DFT results

ordered ScTe0.5Se0.5 (P3m1)
functional: DFT (LDA)
V/N: 23.3 Å^3/atom